{"compound": "wurtzite GaN", "space_group": "P63mc", "system": "Cd on Ga's site next to Fe on Ga's site, charge -1, spin 5/2, about Cs symmetry", "method": "r2SCAN on HSE06 geometries", "net spin on all the Cd atoms [electrons]": 0.01, "net spin on all the Fe atoms [electrons]": 3.97, "net spin on all the Ga atoms [electrons]": 0.12, "net spin on all the N atoms [electrons]": 0.89}